Calculated properties

Formula & Symmetry & Case & Method & Remark & Result \\
\hline
CaMg4Ag2 & P42/mnm & (001) surface, 9.1 Å film & r2SCAN meta-GGA & doubtful & mean density of states in a window of roughly ±0.2 eV centred on EF 0.322 states/eV per atom \\
Al10NiMo & R-3 & Ni-site Mn, 1 in 4 & DFT-LDA & doubtful: it includes the strain energy of another functional's geometry & energy of substitution -0.56 eV \\
PdCuIn4 & I422 & (100) surface, 13.2 Å film & GGA-PBEsol & - & work function Φ 4.15 eV \\
V5Al2 & C2/m & (100) surface, 9.1 Å film & r2SCAN meta-GGA & - & average nearest-neighbour interatomic distance 2.507 Å; separation of the film's two opposite outermost atomic planes 7.865 Å; minimum atomic pair distance r_min 2.427 Å \\
RhRuTaGe & - & film with its surfaces parallel to the (100) planes, about 8 Å thick, with Pt for the outermost Rh & vdW-DF-C09 & - & calculated Eg 0.00 eV \\
BaRhAl6 & P4/mmm & - & GGA-PBEsol & - & mean density of states in a window of roughly ±0.4 eV centred on EF 0.382 states/eV per atom \\
tetragonal AlPt3 & P4/mbm & Pt-site Sn (site 3 of 3), 1 in 24 & vdW-DF3-opt2 & - & mean density of states in a window of roughly ±0.4 eV centred on EF 0.420 states/eV per atom \\
Hf2PSe & R3m & - & PET-OMat-S (machine-learned potential) & - & elastic tensor component C44 84.27 GPa; ν (Hill average) 0.287 \\